DFT results

Compound, Symmetry, Case, Theory, net magnetization [μB/atom]
Y2Co2Cu, Immm, using the Y2Ir2Cu cell parameters, r2SCAN, 0.38
CrS, P6_3/mmc, using the CrSe cell parameters, HSE06, 2.00